Q: What does HSE06 on r²SCAN geometries give for a Zn atom (bonded to 5 O; 3.05 Å from the defect) at interstitial H (charge -1; as H on metal; nearest metals Zn at 1.7 Å, In at 1.8 Å, Ga at 2.9 Å, Zn at 3.0 Å and In at 3.2 Å) in amorphous InGaZnO4 (remark: such values missed their lab check; a learned potential made the glass; usually not the lowest form at this charge; includes a lasting rearrangement of the glass)?
A: The ⁶⁷Zn quadrupole coupling constant (C_Q) is 15.4 MHz.